Simulation summary

Crystal  System  Method  Remark  Result
Zn at the fcc Cu Σ5 (310)[001] symmetric tilt GB  0.81 nm² per solute atom  DFT-r2SCAN  only its sign was checked against measurements  Rice-Wang change in the work of separation per solute atom (negative if embrittling) (solute left where the cleavage finds it) -0.08 eV; change in the work of separation per area (solute left where the cleavage finds it) -0.02 J/m²
interstitial N at the coincidence interface of tetragonal MoSi2(110) with β-Si3N4(0001)  one solute atom per 0.53 nm², matched at 3:1 surface cells, rotated by 29.9°, Si3N4 strained by 3.1% and 2.8%  DFT-r2SCAN  this method missed its lab check; an idealized interface, with no sites tried inside the Si3N4; the fracture surfaces are metastable  Rice-Wang change in the work of separation per solute atom (negative if embrittling) (solute on the MoSi2 fracture surface) -0.69 eV; change in the work of separation per area (solute on the MoSi2 fracture surface) -0.21 J/m²